Simulation summary

HISS run on N at the O site near the SiO2-on-GaN polar-face interfaces, Ga-face (0001) GaN/a-SiO2 interface 1, site 5.8 Å into the SiO2, bonded to 2 Si (remark: one site in one model; the same calculation in HSE06 missed its lab check) finished: effective correlation energy U (charge 0) = 2.37 eV
PBEsol run on a single Ru adatom at a B step (with a triangular microfacet) of Hf(0001) (remark: the adatom is metastable, as it's lower once it enters or rearranges the surface) finished: energy at the step's foot relative to the terrace = -0.911 eV
r²SCAN with half a core hole run on non-crystalline Ga-Zn oxide of metal composition Ga:Zn = 5:1, O atom (neighbours Ga at 1.81 Å (which has 4 O), Ga at 1.89 Å (5 O), Ga at 2.03 Å (5 O); 2.26 Å from the defect) at an O vacancy (charge +2; the missing O was bonded to 3 Ga; nearest metals Ga at 2.2 Å, Ga at 2.5 Å, Ga at 2.6 Å, Ga at 3.1 Å and Zn at 3.1 Å), 1 eV broadening, energies calibrated against the measured ZnO peak (remark: not checked against measurements; a learned potential made the glass) finished: peak cross-section of the O K-edge absorption (1st of 3 peaks) = 1.06 Mb, peak cross-section of the O K-edge absorption (2nd of 3 peaks) = 0.92 Mb, peak cross-section of the O K-edge absorption (3rd of 3 peaks) = 0.51 Mb
LAK on r²SCAN geometries run on non-crystalline In-Ga oxide of metal composition In:Ga = 1:5, Ga atom (bonded to 5 O; 3.50 Å from the defect) at interstitial H (charge -1; as H on metal; nearest metals Ga at 1.5 Å, Ga at 3.0 Å, Ga at 3.0 Å, Ga at 3.2 Å and Ga at 3.3 Å) (remark: such values missed their lab check; a learned potential made the glass; usually not the lowest form at this charge) finished: quadrupole coupling C_Q of ⁷¹Ga = -9.0 MHz
RPBE//r²SCAN+rVV10 run on amorphous Si2N2O with NH2, OH and NH surface densities of 1.7, 3.4 and 3.4 nm⁻², respectively, etch step (*N)(*O)2Si(OH) + H2O(g) + H2O(g) → (*N)(*O)Si(OH)2 + *OH + H2O(g) (H2O breaking the Si-O back bond, with a second H2O as the proton's relay), scission of the 1.63 Å bond at the Si with starting bonds Si-O 1.62, 1.63, 1.63 Å and Si-N 1.71 Å, in-plane cell area 1.18 nm² (remark: not checked against measurements; one patch of a glass that a learned potential made; one site of one small amorphous model; the surface is metastable, as it has a lower form) finished: co-adsorption energy of both molecules before reaction (negative if bound) = -0.52 eV, reaction energy (from the separated reactants to the separated products, at the best site found) = 0.23 eV
r2SCAN run on cubic Y2O3, complex of Ge on the Y site and N on the O site, charge +3, C1 symmetry, local vibrational mode: the 2nd highest of 2, mainly a stretch of Ge-N (remark: its lab check passed, but had no case like this; may lie within the host's longitudinal optical band) finished: harmonic wavenumber = 638 cm-1, harmonic wavenumber (¹⁵N in place of ¹⁴N at the defect's N) = 627 cm-1
r²SCAN+rVV10//rev-vdW-DF2 run on RuH2(PF3)4 on Al-precovered (14.9 nm⁻²), Al-terminated RuAl(100), simulation cell of 1.61 nm² in the surface plane (remark: the same calculation in rev-vdW-DF2 missed its lab check on clean surfaces; the layer is metastable) finished: adsorption energy (negative if bound) = -0.67 eV
r²SCAN with HSE06 band edges run on zinc-blende BP (#216), Er on the B site (remark: not converged with the cell's size; such peaks were too low in GaN) finished: emission peak if radiative (electron capture at charge +1) = 1.40 eV